{"formula": "Ga7P7H3Cl3", "sg": "C2/m", "xc": "r²SCAN+rVV10", "D_calc [g/cm^3]": 3.39, "energy relative to the most stable decomposition products [meV per atom]": 27, "E_coh [eV atom⁻¹]": 3.44}